Simulation summary

formula  space group  functional  result
ScZr2Te4  C2/m  r2SCAN+rVV10  Sc 3d projected DOS at the Fermi level (states/eV per Sc atom) 0.27; Zr 4d projected DOS at the Fermi level (states/eV per Zr atom) 1.20; Te 5s projected DOS at the Fermi level (states/eV per Te atom) 0.004; Te 5p projected DOS at the Fermi level (states/eV per Te atom) 0.10
CoFeSb4  P2/m  DFT (r2SCAN)  Fe 3d projected DOS at the Fermi level (states/eV per Fe atom) 0.63; Co 3d projected DOS at the Fermi level (states/eV per Co atom) 0.13; Sb 5s projected DOS at the Fermi level (states/eV per Sb atom) 0.008; Sb 5p projected DOS at the Fermi level (states/eV per Sb atom) 0.094
La3RhAg2In3  P-62m  DFT (r2SCAN)  La 5d projected DOS at the Fermi level (states/eV per La atom) 1.12; La 4f projected DOS at the Fermi level (states/eV per La atom) 0.12; Rh 4d projected DOS at the Fermi level (states/eV per Rh atom) 0.69; Ag 4d projected DOS at the Fermi level (states/eV per Ag atom) 0.058; In 5s projected DOS at the Fermi level (states/eV per In atom) 0.028; In 5p projected DOS at the Fermi level (states/eV per In atom) 0.72
CoNiSe4  C2/m  r2SCAN+rVV10  Ni 3d projected DOS at the Fermi level (states/eV per Ni atom) 0.17; Co 3d projected DOS at the Fermi level (states/eV per Co atom) 0.40; Se 4p projected DOS at the Fermi level (states/eV per Se atom) 0.35
ScZrCoCu  F-43m  DFT (r2SCAN)  Sc 3d projected DOS at the Fermi level (states/eV per Sc atom) 0.57; Zr 4d projected DOS at the Fermi level (states/eV per Zr atom) 0.82; Co 3d projected DOS at the Fermi level (states/eV per Co atom) 0.25; Cu 3d projected DOS at the Fermi level (states/eV per Cu atom) 0.15
CaCu4Ge2Sr  P-6m2  DFT (r2SCAN)  Sr 4d projected DOS at the Fermi level (states/eV per Sr atom) 0.40; Ca 3d projected DOS at the Fermi level (states/eV per Ca atom) 0.35; Cu 3d projected DOS at the Fermi level (states/eV per Cu atom) 0.076; Ge 4s projected DOS at the Fermi level (states/eV per Ge atom) 0.029; Ge 4p projected DOS at the Fermi level (states/eV per Ge atom) 0.29
BeCs2I5  Cm  r2SCAN+rVV10  I 5p projected DOS at the Fermi level (states/eV per I atom) 0.11
MnV4W  P2/m  DFT (r2SCAN)  V 3d projected DOS at the Fermi level (states/eV per V atom) 0.86; W 5d projected DOS at the Fermi level (states/eV per W atom) 0.33; Mn 3d projected DOS at the Fermi level (states/eV per Mn atom) 0.36
B2Ca3Ni6Pd  R-3m  DFT (r2SCAN)  Ca 3d projected DOS at the Fermi level (states/eV per Ca atom) 0.13; Ni 3d projected DOS at the Fermi level (states/eV per Ni atom) 0.16; Pd 4d projected DOS at the Fermi level (states/eV per Pd atom) 0.089; B 2p projected DOS at the Fermi level (states/eV per B atom) 0.18
C5ScTa4  R-3m  DFT (r2SCAN)  Sc 3d projected DOS at the Fermi level (states/eV per Sc atom) 0.17; Ta 5d projected DOS at the Fermi level (states/eV per Ta atom) 0.40; C 2p projected DOS at the Fermi level (states/eV per C atom) 0.15
RhTeY3  P21/m  r2SCAN+rVV10  Y 4d projected DOS at the Fermi level (states/eV per Y atom) 0.81; Rh 4d projected DOS at the Fermi level (states/eV per Rh atom) 0.18; Te 5s projected DOS at the Fermi level (states/eV per Te atom) 0.017; Te 5p projected DOS at the Fermi level (states/eV per Te atom) 0.090
AlCoFe2  Pmmm  DFT (r2SCAN)  Fe 3d projected DOS at the Fermi level (states/eV per Fe atom) 0.60; Co 3d projected DOS at the Fermi level (states/eV per Co atom) 0.76; Al 3p projected DOS at the Fermi level (states/eV per Al atom) 0.21
ZrTiAs2  P-6m2  DFT (r2SCAN)  Zr 4d projected DOS at the Fermi level (states/eV per Zr atom) 0.57; Ti 3d projected DOS at the Fermi level (states/eV per Ti atom) 0.93; As 4s projected DOS at the Fermi level (states/eV per As atom) 0.003; As 4p projected DOS at the Fermi level (states/eV per As atom) 0.043
Hf3Ni4P4  Immm  DFT (r2SCAN)  Hf 5d projected DOS at the Fermi level (states/eV per Hf atom) 0.55; Ni 3d projected DOS at the Fermi level (states/eV per Ni atom) 0.29; P 3p projected DOS at the Fermi level (states/eV per P atom) 0.096
AgAuLa2Si2  P-6m2  DFT (r2SCAN)  La 5d projected DOS at the Fermi level (states/eV per La atom) 0.57; La 4f projected DOS at the Fermi level (states/eV per La atom) 0.031; Ag 4d projected DOS at the Fermi level (states/eV per Ag atom) 0.035; Au 5d projected DOS at the Fermi level (states/eV per Au atom) 0.026; Si 3p projected DOS at the Fermi level (states/eV per Si atom) 0.12
Ti4VSiSb2  I4/mcm  DFT (r2SCAN)  Ti 3d projected DOS at the Fermi level (states/eV per Ti atom) 1.19; V 3d projected DOS at the Fermi level (states/eV per V atom) 0.97; Si 3p projected DOS at the Fermi level (states/eV per Si atom) 0.061; Sb 5s projected DOS at the Fermi level (states/eV per Sb atom) 0.011; Sb 5p projected DOS at the Fermi level (states/eV per Sb atom) 0.091